DFT results

triclinic BrClPd [P-1, triclinic]
functional: r2SCAN+rVV10
net magnetization: 0.00 μB/atom

tetragonal Ba2O6OsSc [P4/mmm, tetragonal]
functional: r²SCAN
net magnetization: 0.00 μB/atom

orthorhombic OsSiW [Cmcm, orthorhombic]
functional: r²SCAN
net magnetization: 0.00 μB/atom

tetragonal Au7In2Y3 [I4/mmm, tetragonal]
functional: r²SCAN
net magnetization: 0.00 μB/atom

hexagonal Cl3Ti [P6322, hexagonal]
functional: GGA-PBE
net magnetization: 0.25 μB/atom

rhombohedral B2C5Os3W5 [R3m, rhombohedral]
functional: r²SCAN
net magnetization: 0.00 μB/atom

monoclinic F11MgNaZr2 [C2/m, monoclinic]
functional: r²SCAN
net magnetization: 0.00 μB/atom

LiAlS2 [P3221]
functional: r²SCAN
net magnetization: 0.00 μB/atom

TaPd6In [P4/mmm]
functional: r²SCAN
net magnetization: 0.00 μB/atom

tetragonal Br4CdRa [I41/a, tetragonal]
functional: r2SCAN+rVV10
net magnetization: 0.00 μB/atom

monoclinic Bi2S3 [C2/c, monoclinic]
functional: r2SCAN+rVV10
net magnetization: 0.00 μB/atom

tetragonal F39K35Pt [P4/m, tetragonal]
functional: r2SCAN+rVV10
net magnetization: 0.00 μB/atom

triclinic Cl2F4O2 [P1, triclinic]
functional: r2SCAN+rVV10
net magnetization: 0.00 μB/atom

tetragonal N2NaV [I-42d, tetragonal]
functional: r²SCAN
net magnetization: 0.00 μB/atom

CuGa2PN4 [I-4]
functional: r²SCAN
net magnetization: 0.00 μB/atom

tetragonal Cu2MgO4 [I41/a, tetragonal]
functional: r2SCAN+rVV10
net magnetization: 0.00 μB/atom